First-principles data

MnSn₄ in Fmmm by r²SCAN → average volume per atom 25 Å³/atom
Pd2CoNiGe2 in P-4m2 by r²SCAN → computed bandgap energy 0.0 eV
C2H7ClN4O5 in P21/c, at 4 GPa by DFT-LDA → computed minimum direct band gap 4.699 eV
HfMo₂Se₄Te₂ in P3m1 by rev-vdW-DF2 → formation energy per atom -0.7 eV/atom